First-principles data

rearranged amorphous Al2O3 with OH, recoil ejection of Al(OH) from the surface, surface-normal impulse toward the vacuum on all of Al(OH), linked to the slab by 3 Al–O bonds, its Al located 1.63 Å below the uppermost atom, 1.11 nm² cell at 0 K by r²SCAN molecular dynamics (remark: not checked against measurements; a learned potential made the glass) => estimated final outward KE of escaped Al(OH)2 following a recoil of 17.14 eV 1.21 eV